First-principles data

r2SCAN predicts that trigonal Cs₄BaSr₃Sb₃AsO₁₂ (space group No. 143) has a V/N of 22 A^3/atom.